Simulation summary

Compound & System & Functional & Remark & Result \\
\hline
Si(100)-(2×1) with H-Si-Si-H surface dimers (one H per dimer atom) & reaction Si-H* + PCl3 → Si-Cl* + PHCl2, surface cell area 1.18 nm² & optB88-vdW//r2SCAN+rVV10 & r2SCAN+rVV10 missed its lab check on barriers & activation barrier from the adsorbed state 1.08 eV; apparent activation energy relative to the separated reactants 0.65 eV \\
α-cristobalite SiO2(101) with single silanols (one OH per surface Si) at 4.9 per nm² & reaction O-SiH2(NEt2)* + H2O → O-SiH2(OH)* + HNEt2 (co-reactant's ligand exchange; following O-H* + SiH2(NEt2)2 → O-SiH2(NEt2)* + HNEt2; the grafted Si is bonded to one O of the surface), 1.63 nm² supercell & ωB97M-V//r2SCAN+rVV10 & r2SCAN+rVV10 missed its lab check on barriers; the saddle covers only part of the step & activation energy from the adsorbed state 0.61 eV; TS energy vs. separated reactants -0.03 eV; Ea,rev (from adsorbed products) 1.07 eV; overall reaction barrier, maximum energy rise from any state to a subsequent state, including product desorption 0.85 eV \\
otherwise H-terminated 4H-SiC(000-1) with bilayer steps & reaction GeH4(g) → GeH3* + H* (dissociative adsorption) at two neighbouring atoms of a step's edge (bare Si and bare Si), 2.62 nm² supercell & rev-vdW-DF2//r2SCAN+rVV10 & r2SCAN+rVV10 missed its lab check on barriers; a barrierless path may exist; a spin crossing wasn't calculated; a structure isn't fully relaxed; its electronic state is in doubt & activation energy from the adsorbed state -0.07 eV; TS energy vs. separated reactants -0.32 eV; maximum uphill energy along the reaction pathway, from any state to any later one 0.00 eV \\
Cl-covered Si(001)-2×1 & reaction AsH3(g) + Cl* → AsH2* + HCl(g) (exchange with a surface group; the two bonds swap partners) at a surface Ge atom next to Ge, 2.36 nm² cell & HSE06-D3(BJ)//r2SCAN+rVV10 & not checked against measurements & activation energy from the adsorbed state 0.69 eV; TS energy vs. separated reactants 0.50 eV; Ea,rev (from adsorbed products) 0.49 eV \\